According to r2SCAN, Os2BaP2 [I4/mmm, tetragonal] has a density ρ of 9.55 g/cm^3, a signed distance to the hull of all other phases (positive above) of -132 meV atom⁻¹, a cohesive energy of 5.82 eV/atom and a density of states at the Fermi level of 0.34 per eV per atom.

Experiment gives BeSe (F-43m) a cohesive energy of 725 kJ/mol (heats of formation). Experiment gives BeSe (sphalerite, F-43m) a density of 4.315 g/cm³. According to r2SCAN+rVV10, BeSe [P63mc] has a density ρ of 4.28 g/cm^3, a signed distance to the hull of all other phases (positive above) of -940 meV atom⁻¹ and a cohesive energy of 4.23 eV/atom.

At the r2SCAN+rVV10 level, InPbSeI [R3m, rhombohedral] shows a density ρ of 6.38 g/cm^3, a signed distance to the hull of all other phases (positive above) of 65 meV atom⁻¹ and a cohesive energy of 3.00 eV/atom.

In experiments on GaTi2N (P63/mmc), the density is 5.75 g/cm³ (hexagonal, calculated from lattice parameters). At the PBEsol level, GaTi2N [P6_3/mmc, hexagonal] shows a density ρ of 5.88 g/cm^3, a signed distance to the hull of all other phases (positive above) of -55 meV atom⁻¹ and a density of states at the Fermi level of 0.41 per eV per atom.